Formula  Symmetry  System  Theory  Remark  Result
trigonal Se₅TeZn₆  P31m  -  PBEsol  doubtful  average high-frequency dielectric constant 7.595; direction-averaged n(0) 2.756
cubic ordered Hf₀.₅Zr₀.₅V₂  F4̄3m  -  r2SCAN  -  lattice parameter a 7.310 angstrom
hexagonal Cu₂Nb  P6/mmm  (112̄0)-oriented surface, 10.6 Å thin film  HISS  -  calculated bandgap 0.0 eV
orthorhombic Se₃TaTeW  Imm2  neutral Se-site vacancy (site 2 of 3), 24-atom host supercell, chemical potentials taken from the elemental phases  PET-OMat-S (machine-learned potential)  doubtful: it includes the strain energy of another functional's geometry  defect formation energy 3.4 eV
InGaSb2  I-42d  Al substituting for In, 1 in 8  LDA  doubtful: it includes the strain energy of another functional's geometry  substitution energy -0.1 eV
Co  P6/mmm  (0001) surface, 4.0 Å film  PBEsol+DMFT  -  max. long-lived d moment (PM state) 1.567 μB; max. instantaneous d moment 1.828 μB; quasiparticle mass enhancement 2.619
tetragonal O₆TaTi₂  P4₂/mnm  F at the O position (site 1 of 2), substituted fraction x = 1/24  r2SCAN  -  lattice parameter a 4.697 angstrom; c lattice constant 9.029 angstrom; mean dopant–neighbour distance over the 3 closest atoms 2.151 angstrom; lattice volume change on a per-atom basis 0.781 %
tetragonal SbScSr  P4/nmm  Hf at the Sc position, substituted fraction x = 1/8  r2SCAN  -  substitution energy 0.8 eV
monoclinic BrNdS  P2₁/c  -  HSE06  -  calculated bandgap 3.4 eV
Co₂CuTi₃  -  thin (110)-oriented layer, approximately 8 Å thick, with Ru on the outermost Co sites  PBEsol  -  electron work function 4.3 eV
rhombohedral Cl₆Li₂RbY  R3̄  (112̄0)-oriented surface, 13.0 Å thin film  HSE06  -  IP 8.2 eV
Rh2Pd  I4/mmm  -  r2SCAN  -  E_f 0.1 eV/atom
tetragonal Bi₂Eu₃F₄S₄  I4/mmm  2D slab, 2-layer stack  BEEF-vdW  -  electron work function 3.4 eV
triclinic MgS₇TeZn₇  P1  neutral Zn-site vacancy (site 6 of 7), cell size N_atoms = 32  LDA  doubtful: the moment doesn't fit the electron count, so bands are partly filled on this k-mesh  net spin magnetic moment per cell 1.109 μB; max. atomic spin moment m_s 0.408 μB
triclinic As₂CuMg₂O₈  P1̄  (001)-oriented surface, 18.6 Å thin film  HISS  -  net magnetization 0.1 Bohr magnetons per atom
orthorhombic CrNi₅Rh₂  Pbam  neutral Ni-site vacancy (site 3 of 3), cell size N_atoms = 32  BEEF-vdW  doubtful: the cells may be in different spin or electronic states, so their differences needn't come from the stated change  net spin magnetic moment per cell 1.424 μB
tetragonal Ag₃Ba₂S₂Se₂  I4/mmm  -  SevenNet-l3i5 (machine-learned potential)  -  E_f -0.9 eV/atom
tetragonal Ag₂Al₂Ba  P4/nmm  neutral interstitial O atom, cell size N_atoms = 30  r2SCAN  -  largest atomic shift in the host crystal 0.736 angstrom
rhombohedral CdK₂P₂Rb₂  R3m  -  N12-SX  -  energy of mixing ΔE_mix (reference states: Rb₄CdP₂ and K₄CdP₂, both in space group R3̄m) 7.445 meV atom⁻¹
Rh6Al6Si2Ge  R-3  -  PET-MAD-S 1.6 (machine-learned potential)  -  polycrystalline shear modulus in the Voigt-Reuss-Hill approximation 72.69 GPa; Young's modulus E in the Hill approximation 190.5 GPa; largest normal-mode wavenumber at the simulation cell's Brillouin-zone center 372.9 cm-1; energy of mixing ΔE_mix (reference states: Rh₂Al₂Si and Rh₂Al₂Ge, both in space group P3̄m1) 1.536 meV atom⁻¹; Poisson's ratio (Voigt–Reuss–Hill average) 0.310; polycrystalline longitudinal sound velocity 6.262 km s⁻¹
BaFeO6I  P312  -  PET-OMat-S+D3(BJ) (machine-learned potential)  not the ground state  frequency of the lowest Γ-point optical mode (negative values denote imaginary frequencies) 93.05 cm-1
monoclinic ordered PbS₀.₄Te₀.₆  C2/m  Se at the Te position (site 1 of 2), substituted fraction x = 1/9  r2SCAN  -  lattice parameter a 7.695 angstrom; lattice parameter b 4.449 angstrom; c lattice constant 18.31 angstrom; mean dopant–neighbour distance over the 6 closest atoms 3.124 angstrom; lattice volume change on a per-atom basis -1.072 %
hexagonal Al₃Mg₃Zn  P6₃/m  -  PET-MAD-S 1.6 (machine-learned potential)  -  E_f 0.0 eV/atom
tetragonal AgMgZn₂  I4̄m2  -  PET-OMat-S (machine-learned potential)  without LO-TO splitting  highest optical phonon frequency at Γ 245 cm-1